DFT results

Q: What does HSE06 give for intermetallic Ni7PtSn8 (P-3m1) (uniaxially strained by -2.25% along [1-100])?
A: The computed electronic band gap is 0.00 eV.

Task: estimate the r2SCAN result for intermetallic LuIrAl (P-62m) (ε_biax = -1.2% in the (0001) plane) (remark: without LO-TO splitting).
Answer: ω_max(Γ) 329 cm^-1